We ran HSE06 on Sr₂IrNiO₆ (No. 225) and found that its theoretical Eg is 1.72 eV.

We ran LDA on orthorhombic SiSe₂ and found that its theoretical Eg is 1.55 eV. When SiSe2 (phase not stated) is measured, the band gap is 2.4 eV.

We ran HSE06 on Nb₃WB₄ (No. 8) and found that its theoretical Eg is 0.00 eV.

We ran HSE03 on Ge9Si (I-4) and found that its theoretical Eg is 0.73 eV.

When GeHf₃O₈ (No. 10) is calculated with HSE06, the theoretical Eg is 4.32 eV.

We ran HSE06 on Mg₃ZnO₄ (No. 25) (biaxial ε∥ = -1.5%, (001) plane) and found that its theoretical Eg is 3.61 eV.

We ran r2SCAN on BeCuAgGeSe4 (I-4) (remark: doubtful: the gap is so narrow that the bands may be crossed or inverted) and found that its theoretical Eg is 0.06 eV.

When Be₄SO₃ (No. 38) is calculated with M08-HX, the theoretical Eg is 6.64 eV.

We ran HSE06 on NbRuIrCo (No. 47) (external pressure of 4.5 GPa) and found that its theoretical Eg is 0.00 eV.

We ran GW (G0W0@r²SCAN) on MgSiO₃ (No. 12) and found that its theoretical Eg is 7.77 eV. When MgSiO3 (enstatite, Pbca) is measured, the band gap is 8.8 eV (300 K, normal-incidence specular reflectance).

We ran DD-RSH-CAM on B₃PAsSb (No. 8) (+0.8% strain applied along the [100] axis) and found that its theoretical Eg is 1.22 eV.

We ran HSE06 on K₂LaYO₄ (No. 10) (shear strain of +2.25% between the [010] and [001] directions) and found that its theoretical Eg is 5.08 eV.

We ran PBEsol on Mg₂Al₃InO₈ (No. 8) and found that its theoretical Eg is 3.28 eV.

When alpha-Ga₂O₃ (No. 167) is calculated with HSE06, the theoretical Eg is 4.56 eV. When it is measured, the band gap is 5.1 eV (α, corundum).

We ran DD-PBE0 on Rb₂PtH₄ (No. 139) and found that its theoretical Eg is 5.13 eV.

When Ag₂AuIn (No. 123) (lattice parameters set to Pd₂AuIn values) is calculated with SCAN+rVV10, the theoretical Eg is 0.00 eV.

When SnC (No. 156) is calculated with PBEsol0, the theoretical Eg is 2.29 eV.

When InSeF (No. 186) is calculated with HSE06, the theoretical Eg is 0.97 eV.

We ran evGW0@PBEsol on AgZn2AlSe2S2 (Fmm2) and found that its theoretical Eg is 2.71 eV.

We ran rVV10 on Ti₄ZrS₅Se₅ (No. 156) and found that its theoretical Eg is 0.00 eV.

When MgCd₅S₄TeSe (No. 8) is calculated with DD-RSH-CAM, the theoretical Eg is 2.02 eV.

When ZnScGaS₃Te (No. 1) is calculated with HSE06, the theoretical Eg is 2.84 eV.

We ran WC on Ti₂GaN (No. 166) and found that its theoretical Eg is 0.00 eV.

We ran HSE06 on PbHgS₂ (No. 12) and found that its theoretical Eg is 0.54 eV.